1. silicon at a Σ5 coincidence-site-lattice symmetric tilt boundary in fcc Cu, (310) plane and [001] tilt axis, substitutional (Cu replaced), solute loading 1.24 atoms per nm²: LAK + Landauer transport (remark: the same calculation in r2SCAN missed its lab check on pure metals' clean boundaries; may not be converged) specific resistance added to the clean boundary's 0.043 fΩ m², specific resistance 0.200 fΩ m², mean electron reflection probability 18.6 %, Landauer conductance per area 0.9300 ×10¹⁵ S/m²
2. B-doped Σ3 (110) twist grain boundary of bcc Mo, interstitial solute, 4.75×10¹⁴ atoms/cm²: r²SCAN + Landauer transport (remark: this method missed its lab check on pure metals' clean boundaries; may not be converged) specific resistance added to the clean boundary's 0.199 fΩ m², specific resistance 0.959 fΩ m², mean electron reflection probability 52.6 %, Landauer conductance per area 0.5485 ×10¹⁵ S/m²
3. Sc solute at the (10-12)[1-210] STGB in hcp Ru, substitutional (Ru replaced), solute loading 1.46 atoms per nm²: PBEsol + Landauer transport (remark: the same calculation in r2SCAN missed its lab check on pure metals' clean boundaries; may not be converged) specific resistance added to the clean boundary's 0.025 fΩ m², specific resistance 0.569 fΩ m², mean electron reflection probability 49.7 %, Landauer conductance per area 0.8727 ×10¹⁵ S/m²